Simulation summary

formula	method	remark	result
isolated Cu adatom on Mo(110) whose top layer contains Au at a fraction of 1/4	transition-state theory on r2SCAN+rVV10	not checked against measurements; the added element's arrangement is assumed; the prefactor is assumed, and may be tenfold off	surface-diffusion hop rate per path, lowest-barrier direction, 25 °C 1400 s⁻¹; surface-diffusion hop rate per path, lowest-barrier direction, 100 °C 150000 s⁻¹; surface-diffusion hop rate per path, lowest-barrier direction, 250 °C 3.4e+07 s⁻¹; surface-diffusion hop rate per path, lowest-barrier direction, 400 °C 7.4e+08 s⁻¹
one adsorbed Y atom on an W(110) substrate	transition-state theory on RPBE with r2SCAN+rVV10's prefactor	the same calculation in r2SCAN+rVV10 missed its lab check on barriers	surface-diffusion hop rate per path, lowest-barrier direction, 25 °C 2.5e+07 s⁻¹; surface-diffusion hop rate per path, lowest-barrier direction, 100 °C 2.4e+08 s⁻¹; surface-diffusion hop rate per path, lowest-barrier direction, 250 °C 3e+09 s⁻¹; surface-diffusion hop rate per path, lowest-barrier direction, 400 °C 1.3e+10 s⁻¹
W/Pt(111) (single adatom, 3% biaxial compression)	transition-state theory on RPBE	not checked against measurements; the prefactor is assumed, and may be tenfold off; only a scale, as the barrier is under 3 kT	surface-diffusion hop rate per path, lowest-barrier direction, 400 °C 9.2e+11 s⁻¹
one adsorbed Os atom on an Rh(100) substrate	transition-state theory on r2SCAN+rVV10	this method missed its lab check on barriers; the program warned about an electronic state	surface-diffusion hop rate per path, lowest-barrier direction, 25 °C 1.3e-11 s⁻¹; surface-diffusion hop rate per path, lowest-barrier direction, 100 °C 6.1e-07 s⁻¹; surface-diffusion hop rate per path, lowest-barrier direction, 250 °C 0.13 s⁻¹; surface-diffusion hop rate per path, lowest-barrier direction, 400 °C 120 s⁻¹
single adatom of Ga on a one-layer-thick MoS2 sheet	transition-state theory on r2SCAN+rVV10	this method missed its lab check on barriers; the program warned about an electronic state; may depend on the cell and k-mesh; only a scale, as the barrier is under 3 kT	surface-diffusion hop rate per path, lowest-barrier direction, 400 °C 3e+11 s⁻¹
a single S adatom on monolayer h-BN	transition-state theory on r2SCAN+rVV10	this method missed its lab check on barriers; assumes that the spin changes freely along the path	surface-diffusion hop rate per path, lowest-barrier direction, 25 °C 38000 s⁻¹; surface-diffusion hop rate per path, lowest-barrier direction, 100 °C 2.5e+06 s⁻¹; surface-diffusion hop rate per path, lowest-barrier direction, 250 °C 2.9e+08 s⁻¹; surface-diffusion hop rate per path, lowest-barrier direction, 400 °C 4.2e+09 s⁻¹
one Mo adatom on strained Au(111) (εxx = εyy = +3%)	transition-state theory on RPBE with r2SCAN+rVV10's prefactor	not checked against measurements; a lower route may have been missed; a lower site may have been missed; the adatom is metastable, as it's lower once it enters or rearranges the surface; functionals disagree on its spin	surface-diffusion hop rate per path, lowest-barrier direction, 25 °C 9.8 s⁻¹; surface-diffusion hop rate per path, lowest-barrier direction, 100 °C 1900 s⁻¹; surface-diffusion hop rate per path, lowest-barrier direction, 250 °C 770000 s⁻¹; surface-diffusion hop rate per path, lowest-barrier direction, 400 °C 2.1e+07 s⁻¹
one adsorbed Ag atom on an Ta(100) substrate	transition-state theory on RPBE with r2SCAN+rVV10's prefactor	the same calculation in r2SCAN+rVV10 missed its lab check on barriers	surface-diffusion hop rate per path, lowest-barrier direction, 25 °C 910000 s⁻¹; surface-diffusion hop rate per path, lowest-barrier direction, 100 °C 1.7e+07 s⁻¹; surface-diffusion hop rate per path, lowest-barrier direction, 250 °C 4.6e+08 s⁻¹; surface-diffusion hop rate per path, lowest-barrier direction, 400 °C 2.9e+09 s⁻¹